Simulation summary

With r2SCAN+SOC, we obtain for CdZn3S3Se in Cm (remark: doubtful: it includes the strain energy of another functional's geometry) a ΔE$_f$ of -0.90 eV atom⁻¹.
Calculations on zinc at the gallium position in Ca1 Ga3 Pd2 in No. 191 (1 in 18) with r²SCAN yield an a-axis length of 5.377 Å, a unit-cell parameter c of 4.226 Å, a ⟨d$_{NN}$⟩ (dopant site, 8-fold coordination) of 2.648 Å and a ΔV/V (per-atom volumes) of -0.127 %.
Calculations on a neutral arsenic self-interstitial in ordered GaAs$_{0.8}$Sb$_{0.2}$ in No. 82 (40-atom cell) with r²SCAN yield a net spin magnetization integrated over the cell of 1 μB and a highest spin magnetic moment among all atomic sites of 0.258 μB.
Calculations on a (10-10) slab of Ca1 Cd1 Cs2 I6 in No. 164 (7.1 Å film) with r2SCAN+D4 yield a surface energy of 0.11 J m⁻².
Calculations on Nb1 P1 Sc1 in No. 62 with r²SCAN yield an a-axis length of 6.920 Å, a b lattice parameter of 3.581 Å, a unit-cell parameter c of 8.281 Å, a density of 5.465 g cm⁻³, a mean NN distance of 2.608 Å and a minimum atomic pair distance r$_{min}$ of 2.546 Å.
With HSE, we obtain for Pb7 S3 Se2 Te2 in No. 1 a theoretical maximum bandgap in the neighbourhood of the Fermi energy of 0.749 eV and a theoretical E$_{gap}$ (HOMO-LUMO) of 0.749 eV.
With HSE06+D3(BJ), we obtain for Hf2 S5 Ta1 Te1 in No. 156 a density of states within about 0.4 eV of the Fermi energy of 0.259 states/eV per atom.
Calculations on a neutral titanium-site vacancy (next to 1 C and 5 N) in C1 Cr1 N4 Ti4 in No. 12 (30-atom cell, from the pure elements) with GGA-PBEsol (remark: not the ground state) yield an energy of formation of 3.99 eV.
With PET-OMat-S+D3(BJ) (machine-learned potential), we obtain for C7 Si4 Ti3 in No. 160 a C44 of 25.72 GPa and a Poisson's ratio (Voigt–Reuss–Hill average) of 0.336.
Calculations on MnPdTe2 in R3m with r2SCAN+rVV10 yield an a-axis length of 4.121 Å, a unit-cell parameter c of 20.89 Å, a density of 6.754 g cm⁻³, a mean NN distance of 2.672 Å and a mean interlayer distance of 6.964 Å.
Calculations on Nb1 O10 V1 W2 in No. 99 with optPBE-vdW (remark: doubtful) yield a highest spin magnetic moment among all atomic sites of 0.710 μB.
With r²SCAN, we obtain for a neutral Y-on-Pt antisite (site 2 of 5) in Y2Pt8P in Cm (33-atom cell) a maximum displacement of a host atom from its unrelaxed position of 1.031 Å.